Simulation summary

[PBE+D3(BJ)] ordered SnSe1.25S0.75 (space group Cm), isolated sheet, 1 layer thick (remark: doubtful): ionization energy = 6.1 eV
[r²SCAN] Fe (space group Fm-3m), (001) surface, 15.3 Å film (remark: doubtful: it includes the strain energy of another functional's geometry): surface energy = 3.7 J/m2; vs experiment: Fe (phase not stated): mean surface energy 1.95 J/m² (solid-vapor surface)
[GGA-PBE] ordered Rb0.5K0.5Bi2 (space group I-4m2): volume = 38 Å³/atom
[PW91] B2NP(11-20) surface (space group R3m), 8.6 Å thick film: calculated smallest direct gap = 1.070 eV
[GGA-PBE] ZnIn2(101) surface (space group I4/mcm), 10.8 Å thick film: work function = 3.9 eV
[DFT-LDA] MoSeTe (space group R3m), sheet, 2 layers (remark: doubtful): electron affinity = 4.9 eV
[SevenNet-0 (machine-learned potential)] PtSeTe (space group P3m1), neutral interstitial F (F_i), relative to the pure elements, supercell of 27 atoms (remark: doubtful: it includes the strain energy of another functional's geometry): formation energy = -0.5 eV
[PBE+D3(BJ)] BiSbTe3 (space group R-3m), sheet, 2 layers: electron affinity = 4.3 eV
[GGA-PBE] InAlAsP (space group Pmm2), neutral Li interstitial, 32-atom cell, from the pure elements (remark: doubtful: it includes the strain energy of another functional's geometry): formation energy = 0.5 eV
[PET-MAD-S 1.6 (machine-learned potential)] Mg4SiGe3N8 (space group P1): formation energy = -0.9 eV/atom
[r²SCAN+rVV10] TaSn3Se8 (space group P2/m), isolated sheet, layer count 2: density of states within about 0.2 eV of the Fermi level = 0.151 states/eV per atom
[SCAN] SbAs4P3 (space group R3m): density of states within about 0.4 eV of the Fermi level = 0.155 states/eV per atom